## the gas-phase dissociative electron attachment e⁻ + Bi(OMe) → Bi + OCH3⁻
B2GP-PLYP-D3(BJ)//ωB97X-D3(BJ) results
remark: not checked against measurements
thermodynamic threshold energy at 0 K: 0.74 eV

## the gas-phase dissociation TiMeF⁺ → TiF⁺ + CH3
ωB97M-V//ωB97X-D3(BJ) results
remark: not checked against measurements
dissociation energy at 0 K: 2.39 eV

## hafnium zirconate (HfZrO₄) in P-1, #2, B_Hf center, an ordered alloy
r2SCAN results
QTAIM charge of the B atom with the defect in the +3 charge state: 2.42 e
QTAIM charge of the B atom with the defect in the -1 charge state: 2.42 e

## dissociative electron capture by gaseous AsOBr₃ to give AsOBr₂⁻ and atomic bromine
ωB97M-V//ωB97X-D3(BJ) results
remark: not checked against measurements
thermodynamic threshold energy at 0 K: -2.14 eV

## interstitial hydrogen in amorphous gallium zinc oxide (Ga:Zn = 1:5), charge -1, with H bonded to Zn at 1.69 Å, Ga at 1.78 Å, Zn at 2.24 Å, and 2.51 Å from the nearest O
r2SCAN results
remark: a learned potential made the glass; this method's wavenumbers just missed their lab check
highest harmonic vibrational frequency of H: 1491 cm-1
Bader atomic charge of H: -0.47 e

## dissociative ionization of gas-phase TaFCl by electron impact to give TaF⁺ + Cl + 2e⁻
CCSD(T)//ωB97X-D3(BJ) results
remark: not checked against measurements; a ground state's spin is unsure
thermodynamic threshold energy at 0 K: 12.57 eV

## Si(100)-(2×1), with one Br on each dimer atom, etch step (*Si)2(*SiBr)SiBr + H(g) → Si-H-Si, with the radical bridging the two atoms whose bond has parted (H• breaking the Si-Si dimer bond), 1.18 nm² cell
r²SCAN+rVV10 results
remark: its electronic state is in doubt
bond length of the newly formed Si–H bond in the product state: 1.65 Å

## the Ru vacancy on hcp Ru(10-10), ideal cut, lowest-energy termination
PBEsol results
remark: not checked against measurements
E_f (relative to bulk): 1.14 eV